At the RPBE level, Si2GeO6 in #21 shows a calculated electronic band gap of 4.60 eV.
At the DFT (LDA) level, the (0001) β-trigermanium tetranitride surface (film 4.6 angstroms in thickness) shows a calculated electronic band gap of 0.52 eV.